Calculated properties

Hf4Zr4C4N (space group C2/m) by HISS => alloy formation enthalpy from the R-3m parent compounds Hf8C4N and Zr8C4N -2.247 meV atom⁻¹